DFT results

HSE06 run on hexagonal La2O3, aluminum dopant on a lanthanum site adjacent to the oxygen vacancy, charge -1, spin 1/2, on the O site with 4 La at a mean 2.39 Å, about Cs symmetry, nucleus: La with 7 O at 2.37 to 2.81 Å, 3.91 Å from the atom with the most spin (remark: hardly checked against measurements for such a metal; the orbital term is left out, and may be large; the isotropic part lacks core polarization) finished: isotropic hyperfine constant a_iso of ¹³⁹La = -7.77 MHz, ¹³⁹La dipolar hyperfine term A_dip (A∥ = A_iso + 2A_dip) = 2.53 MHz